r²SCAN predicts that SrIn2N2 in P6_3/mmc has a formation energy from the elements of -0.46 eV/atom.
r²SCAN gives Sc2SeS in P63/mmc an EFG Vzz (Sc) of -0.61 ×10²¹ V/m², an asymmetry parameter of the electric field gradient at Sc of 0.00, an unsigned quadrupole coupling constant (QCC) of Sc of 3.26 MHz, a highest nuclear quadrupole resonance frequency of scandium of 0.699 MHz, an EFG Vzz (Se) of 3.82 ×10²¹ V/m² and an asymmetry parameter of the electric field gradient at Se of 0.00.
r²SCAN predicts that Ba3O2(AsO4) in Cmc2_1 has a mean Ba Bader volume of 26.1 Å^3, a mean As Bader volume of 8.3 Å^3 and a mean O Bader volume of 18.5 Å^3.
r2SCAN shifted to the HSE06 gap + spin-orbit coupling predicts that RbKBi2S4 in C2 has a RI at 589 nm (along b) of 2.48, a RI at 589 nm (almost normal to the bc plane) of 2.79 and a refractive index at 589 nm at 7° to the c axis of 3.28.
r²SCAN gives Ca4Mg3Ag in P4/mmm a L* of 79, an a* value of 5, a b* of -2 and a chroma C* of 6.
HSE06 gives AgH2F3 in C2/c a calculated smallest valence-to-conduction band separation at the same k-point of 4.35 eV, a calculated SOC-corrected band gap of 4.19 eV and a calculated lowest direct bandgap including spin-orbit interaction of 4.26 eV.
r²SCAN predicts that SrRuSbO6 in P312 has a ratio of bulk to shear moduli (K/G) of 2.20, a longitudinal sound velocity of 5.61 km s⁻¹, a shear sound velocity of 2.99 km s⁻¹, a mean acoustic wave velocity of 3.34 km s⁻¹, a characteristic Debye temperature Θ of 410 K and an amorphous limit of the lattice thermal conductivity of 1.1 W m⁻¹ K⁻¹.
r²SCAN predicts that RbCuCdF6 in Imma has an E_hull of 6 meV/atom, an atomization energy per atom of 3.52 eV/atom and a theoretical density of 4.58 g/cm3.